First-principles data

PBEsol ΔSCF on r2SCAN+rVV10 geometries gives a surface Ni atom (bonded to 6 Si, and to Ru of the adsorbate; 1.3 Å below the adsorbate-free surface's top heavy atom) beside intact adsorbed RuCp2 on pristine NiSi(010) in the Pnma setting with b as the smallest lattice parameter (adsorbed at an areal density of 0.89/nm²) (remark: its lab check passed, but had no case like this; the thin slab distorts; the surface is metastable, as it has a lower form; partly dissociated, with a bond stretched by over 18%; its calibration, in a metal, may not carry over) an E_B(Ni 2p3/2) (E_F = 0, calibrated to one experimental line) of 853.32 eV.
r2SCAN ΔSCF on r2SCAN+rVV10 geometries gives a surface Ni atom (bonded to 9 Ni, and to Mo of the adsorbate; level with the adsorbate-free surface's top heavy atom) beside the adsorbed product of the step MoO2Cl2 → MoO2Cl* + Cl* on bare Ni(111) (coverage 1.20 per nm²) (remark: its lab check passed, but had no case like this; its calibration, in a metal, may not carry over; the product may have lower forms; about the mean of a spin-split line) an E_B(Ni 2p3/2) (E_F = 0, calibrated to one experimental line) of 852.62 eV.